* OH-terminated m-HfO2(-111) (terminal OH: 2.3 nm⁻², bridging OH: 2.3 nm⁻²), Hf atom (bonded to 4 O, and to 2 O of the surface) of intact adsorbed Hf(OtBu)4, surface coverage 0.57 nm⁻²: HSE06 ΔSCF on r²SCAN+rVV10 geometries (remark: not checked against measurements; less sure for a transition metal in a compound) core-level Hf 4f7/2 binding-energy shift (relative to Hf bonded to 4 O in gaseous Hf(OtBu)4) 0.29 eV
* SiO2 (amorphous, Si-CH3 coverage 4.1 nm⁻²), etch step (*O)2Si(CH3)2 + HF(g) + NH3(g) → (*O)SiF(CH3)2 + *OH + NH3(g) (HF breaking the Si-O back bond, with NH3 as the proton's relay), reacting Si: initial d(Si-O) = 1.64, 1.65 Å, d(Si-C) = 1.84, 1.85 Å, 1.64 Å bond broken, 1.45 nm² supercell: HSE06-D3(BJ)//r²SCAN+rVV10 (remark: r2SCAN+rVV10 missed its lab check on barriers; may include the release of crowding strain; one patch of a glass that a learned potential made; one site of one small amorphous model) activation energy from the adsorbed state 1.01 eV, ETS (relative to separated reactants) -0.20 eV, activation energy of the reverse reaction starting from the adsorbed products 0.81 eV